Zn8Ga15AlGe8N32 (I-4, tetragonal) by r2SCANh -> formation energy -0.5 eV per atom
CaLaN4 (P4/mmm) by r2SCAN -> formation energy -0.8 eV per atom